| Compound | Symmetry | Functional | ΔH_f [eV atom⁻¹] | measured |
|---|---|---|---|---|
| rhombohedral Ag₂GeTeO₆ | R3 | r2SCAN | -1.0 | - |
| orthorhombic CeBS₃ | Pna2₁ | r2SCAN | -1.5 | - |
| triclinic Tb₂Co(SO₄)₂(TeO₃)₂ | P1̄ | r2SCAN+U | -2.1 | - |
| beta-WCl₆ | - | r2SCAN+rVV10 | -1.1 | WCl6 (R-3): formation enthalpy = -593.7 kJ/mol (298.15 K) |
| La2WN4 | Fddd | r2SCAN | -1.4 | - |
| double perovskite La₂MnTiO₆ | - | r2SCAN+U | -3.4 | - |
| rhombohedral BiNiO₃ | R3 | r2SCAN+U | -1.2 | - |
| Sr3Fe2PdO9 | P-3m1 | r2SCAN+U | -2.0 | - |
| orthorhombic CsVO₃ | Pbcm | r2SCAN | -2.6 | - |
| tetragonal BaNd₂ZnO₅ | I4/mcm | r2SCAN | -3.0 | - |
| scheelite-type CaSeO₄ | - | r2SCAN | -1.8 | CaSeO4 (phase not stated): formation enthalpy = -265.25 kcal/mol (298 K) |
| orthorhombic MoPt₂ | Immm | r2SCAN | -0.4 | - |
| orthorhombic BaLaGaO₄ | P2₁2₁2₁ | r2SCAN | -3.0 | - |
| monoclinic AuSn₂As₃ | Cc | r2SCAN+rVV10 | 0.0 | - |
| hexagonal LaZn₃P₃ | P6₃/mmc | r2SCAN | -0.8 | - |
| monoclinic KBe₂B₃O₇ | C2/c | r2SCAN | -2.7 | - |
| hexagonal Ba₄OBr₆ | P6₃mc | r2SCAN+rVV10 | -2.7 | - |
| BaHgSnS4 | Ama2 | r2SCAN+rVV10 | -1.0 | - |
| orthorhombic TlF | Pbcm | r2SCAN+rVV10 | -1.9 | formation enthalpy = -325 kJ/mol (298 K) |
| WMo | Fd-3m | r2SCAN | 0.0 | - |
| monoclinic LaNb₃O₉ | P2₁/m | r2SCAN | -3.1 | - |
| trigonal CaBr₂·6H₂O | P321 | r2SCAN+rVV10 | -1.3 | formation enthalpy = -597.2 kcal/mol for CaBr2(H2O)6 (298 K) |
| monoclinic Zn₄MnSe₅ | Cm | r2SCAN | -0.9 | - |
| monoclinic InGaSnO₅ | P2/m | r2SCAN | -1.9 | - |
| rhombohedral Ba₃SrIrO₆ | R3̄c | r2SCAN | -2.5 | - |
| CuGeSiP3 | Cm | r2SCAN | -0.2 | - |
| orthorhombic YWN₃ | Ama2 | r2SCAN | -1.2 | - |
| tetragonal Ag₆GeO₄(SO₄) | I4₁/amd | r2SCAN | -0.9 | - |
| rhombohedral MgB₉N | R3̄m | r2SCAN | -0.4 | - |
| rhombohedral CsTe₂O₆ | R3̄m | r2SCAN | -1.3 | - |
| Ruddlesden–Popper SrDy₂Al₂O₇ | - | r2SCAN | -3.6 | - |
| trigonal InGeSe₃ | P3̄1m | r2SCAN+rVV10 | -0.5 | - |